gaseous WOCl4(py)⁻, doublet, anion of: tetrachlorooxo(pyridine)tungsten by ωB97X-D3(BJ) => Cl–W–O angle 100 degrees, N–W–O angle 180 degrees